Formula, Space group, Theory, Remark, Result
TbB2, P6/mmm, r2SCAN meta-GGA, 4f levels left out, calculated energy gap 0.00 eV
Ag5 Cl2 S4 V1, "Amm2, no. 38", r2SCAN+rVV10, -, crystallographic density Dx 5.16 g/cm³; energy relative to the most stable decomposition products 7 meV per atom; energy of cohesion 3.51 eV atom⁻¹
B5 C1 Li1, "P212121, no. 19", r2SCAN+rVV10, -, formation enthalpy -0.10 eV atom⁻¹
SrRh4Ga6, P-6m2, r2SCAN meta-GGA, -, cell volume per atom 16.6 Å³/atom